First-principles data

With PET-MAD-S 1.6 (machine-learned potential), we obtain for InScCS (P2/m) (uniaxial [001] strain of +1.5%) a strain energy Es of 1.991 meV per atom and a σ (uniaxial, tension positive) of 2.608 GPa.
Calculations on Au₅Pt (P6̄2m) (-3% [11̄00] uniaxial strain, lateral dimensions fixed) with PET-MAD-S 1.6 (machine-learned potential) yield a strain energy Es of 9.371 meV per atom and a σ (uniaxial, tension positive) of -6.127 GPa.
Calculations on AuAg₃Ti₃ (Cmmm) (-0.8% (010) biaxial strain) with PET-OMat-S (machine-learned potential) yield a strain energy Es of 1.173 meV per atom and a mean in-plane stress (negative in compression) of -1.335 GPa.
With DFT (r2SCAN), we obtain for Ga₄CaO₇ (C2/c) (uniaxial [010] strain of +0.5%) a strain energy Es of 0.111 meV per atom and a σ (uniaxial, tension positive) of 0.643 GPa.
With PET-OMAD-S+D3(BJ) (machine-learned potential), we obtain for PtSnS₄ (P3m1) (-3% (0001) biaxial strain) (remark: doubtful: it relaxed to a cell whose proportions differ from the given one's by over 8%) a strain energy Es of 20.21 meV per atom and a mean in-plane stress (negative in compression) of -5.835 GPa.
With DFT (r2SCAN), we obtain for Co₂TiSi₆ (P3̄m1) (ε_biax = -3% in the (112̄0) plane, all other strains zero) (remark: doubtful) a strain energy Es of 32.25 meV per atom.
With DFT (PBEsol), we obtain for CdHg3S2Te2 (R3m) (+2% uniaxial strain along [1-100], other dimensions held) a strain energy Es of 2.246 meV per atom and a σ (uniaxial, tension positive) of 1.323 GPa.
Calculations on MoCuO₄-III (+2% (001) biaxial strain) with MACE-MPA-0 (machine-learned potential) yield a strain energy Es of 3.887 meV per atom and a mean in-plane stress (negative in compression) of 2.531 GPa.
Calculations on Fe₁₅Pt (Pm3̄m) (uniaxial [001] strain of -1%) with MACE-MPA-0 (machine-learned potential) yield a strain energy Es of 0.555 meV per atom and a σ (uniaxial, tension positive) of -1.479 GPa.
Calculations on GaB₂As₃ (P6₃mc) (-0.5% (0001) biaxial strain) with DFT (r2SCAN) yield a strain energy Es of 0.705 meV per atom and a mean in-plane stress (negative in compression) of -1.310 GPa.
With DFT (r2SCAN), we obtain for Sn3Ge2Si7 (P3m1) (-2% biaxial strain in the (11-20) plane) a strain energy Es of 10.28 meV per atom and a mean in-plane stress (negative in compression) of -3.497 GPa.
Calculations on Na₂CO₃ (P6₃/mmc) (ε_biax = -1.5% in the (0001) plane, all other strains zero) with PET-OMat-S (machine-learned potential) yield a strain energy Es of 2.726 meV per atom and a mean in-plane stress (negative in compression) of -2.375 GPa.
Calculations on Ni₄PtFe₃ (C2/m) (-3% (010) biaxial strain) with EAM (force field) yield a strain energy Es of 11.13 meV per atom and a mean in-plane stress (negative in compression) of -5.773 GPa.
Calculations on Zn₄Hg₃Te₇ (R3m) (-1.5% (0001) biaxial strain) with BEEF-vdW yield a strain energy Es of 3.346 meV per atom and a mean in-plane stress (negative in compression) of -1.038 GPa.
Calculations on L12 AlNi₃ (uniaxial [111] strain of +0.8%) with EAM (force field) yield a strain energy Es of 0.693 meV per atom and a σ (uniaxial, tension positive) of 2.513 GPa.
With DFT (r2SCAN), we obtain for HgGeSe (Pmn2₁) (ε_biax = +3.6% in the (001) plane, all other strains zero) (remark: doubtful: it relaxed to a cell whose proportions differ from the given one's by over 8%) a strain energy Es of 7.814 meV per atom and a mean in-plane stress (negative in compression) of 1.256 GPa.
Calculations on TiNbN2 (P4/mmm) (+1.6% biaxial strain in the (001) plane) with DFT (PBEsol) (remark: doubtful) yield a strain energy Es of 11.00 meV per atom.
Calculations on Ge2Sn4Se5Te (P3m1) (+1.5% shear strain between [1-100] and [11-20]) with PET-OMat-S (machine-learned potential) yield a strain energy Es of 0.437 meV per atom and a σ_shear of 0.350 GPa.
Calculations on Ruddlesden-Popper Ba2ZrO4 (I4/mmm) (+2% uniaxial strain along [001]) with DFT (LDA) yield a strain energy Es of 3.428 meV per atom and a σ (uniaxial, tension positive) of 3.421 GPa.
With PET-OMat-S (machine-learned potential), we obtain for CoCr₃ (Pm3̄n) (uniaxial [001] strain of +1.6%) a strain energy Es of 3.018 meV per atom and a σ (uniaxial, tension positive) of 5.325 GPa.
With DFT (PBEsol), we obtain for TaNa₃F₈ (C2/c) (-2% (100) biaxial strain) a strain energy Es of 2.918 meV per atom and a mean in-plane stress (negative in compression) of -1.550 GPa.
Calculations on Al₂TiLa₃O₉ (P3̄m1) (+3% (112̄0) biaxial strain) with MACE-MPA-0 (machine-learned potential) yield a strain energy Es of 23.18 meV per atom and a mean in-plane stress (negative in compression) of 10.30 GPa.
Calculations on NbYBa₂O₆ (Fm3̄m) (+1.6% (001) biaxial strain) with DFT (PBEsol) yield a strain energy Es of 7.143 meV per atom and a mean in-plane stress (negative in compression) of 4.920 GPa.
Calculations on chalcopyrite MgGeAs₂ (+2.4% (100) biaxial strain) with SevenNet-l3i5+D3(BJ) (machine-learned potential) yield a strain energy Es of 4.712 meV per atom and a mean in-plane stress (negative in compression) of 1.233 GPa.
With MACE-MPA-0 (machine-learned potential), we obtain for Ni₂CoFe₅ (I4/mmm) (ε_biax = +2% in the (001) plane, all other strains zero) a strain energy Es of 8.975 meV per atom and a mean in-plane stress (negative in compression) of 5.970 GPa.
With PET-MAD-S 1.6 (machine-learned potential), we obtain for Al₂Zn₂Ti₂Hf (C2/m) (+1.5% (001) biaxial strain) a strain energy Es of 4.453 meV per atom and a mean in-plane stress (negative in compression) of 2.925 GPa.
With MACE-MPA-0 (machine-learned potential), we obtain for Sc3RuIr2Al3 (P-62m) (-3.6% uniaxial strain along [0001], other dimensions held) a strain energy Es of 14.12 meV per atom and a σ (uniaxial, tension positive) of -7.998 GPa.
With CHGNet 0.3.0 (machine-learned potential), we obtain for nickeline (NiAs) (P6₃/mmc) (+0.75% (0001) biaxial strain) a strain energy Es of 0.833 meV per atom and a mean in-plane stress (negative in compression) of 1.214 GPa.
With DFT (PBEsol), we obtain for GeSnTe2 (P4/mmm) (+3% shear strain between [001] and [110]) a strain energy Es of 1.727 meV per atom and a σ_shear of 0.658 GPa.
With MACE-MPA-0 (machine-learned potential), we obtain for HgSn₄PbSe₆ (P2/m) (ε_biax = +3% in the (010) plane, all other strains zero) a strain energy Es of 14.33 meV per atom and a mean in-plane stress (negative in compression) of 2.571 GPa.
With hybrid DFT (HSE06), we obtain for Sn₅SSe₃Te (I4mm) (uniaxial [001] strain of -2%) a strain energy Es of 3.005 meV per atom and a σ (uniaxial, tension positive) of -1.802 GPa.
With DFT (PBEsol), we obtain for ZrAl3-type InPd₃ (uniaxial [001] strain of +1%) a strain energy Es of 0.302 meV per atom and a σ (uniaxial, tension positive) of 0.681 GPa.